r2SCAN gives hexagonal Ir₃Si₂ (space group P6̄m2) a formation energy from the elements of -0.18 eV/atom.
r2SCAN predicts that a neutral Cu-site vacancy (V_Cu) in tetragonal Cu₄Ag (space group P4/nmm) has a change in net magnetic moment per vacancy of 0.00 Bohr magnetons.
r2SCAN+rVV10 predicts that rhombohedral ScIn₂Se₄ (space group R3̄m) has a calculated electronic band gap of 0.00 eV.
HSE06 gives monoclinic Tb₂SnSe₄ (space group P2/m) (remark: 4f levels left out) a calculated electronic band gap of 1.47 eV.